We ran DFT (PBEsol) on In4BrClI2 (No. 8) and found that its lowest q = 0 optical phonon frequency ν_opt (minus sign if imaginary) is 22.00 1/cm.